First-principles data

Within DFT-PBE, ordered Ta0.75Nb0.25O2 in No. 10 is found to have a density of states N(E) averaged over approximately EF ± 0.4 eV of 0.420 states/eV per atom.